Simulation summary

[the RPA on a reaction (on r2SCAN's orbitals)] Zr2Co2In (P4/mbm), reaction: uptake_O2: energy released by reactive uptake of O2 in the random-phase approximation = 10.46 eV per molecule